Simulation summary

With DFT (r2SCAN), we obtain for CoAu3In3Sn (Pmm2) (spins ferromagnetic) a density of states within about 0.4 eV of the Fermi level of 0.361 states/eV per atom, a spin polarisation near the Fermi level of -15.50 % and a largest spin moment on one atom of 1.553 μB. Calculations on SnCuAgTe₃ (P2₁/m) with OFR2 yield a density of states within about 0.4 eV of the Fermi level of 0.458 states/eV per atom. Calculations on Ti₂WV₃C₆ (P-3m1) with hybrid DFT (HSE06) yield a density of states within about 0.4 eV of the Fermi level of 0.321 states/eV per atom. With TASK, we obtain for Sc₂Sr₄C (I4₁/amd) (under 4.5 GPa) a density of states within about 0.4 eV of the Fermi level of 1.512 states/eV per atom.